r2SCAN gives LaZr5N8 in P21/m a volume of 12.7 Å3/atom.
band alignment in G0W0 (on r2SCAN's bands) predicts that the (0001) facet of ZnGe₄(AsO₄)₆ in R3̄, #148 has a G0W0 ionization potential of 10.28 eV and an electron affinity χ of the lowest-energy surface from G_0W_0 of 4.56 eV.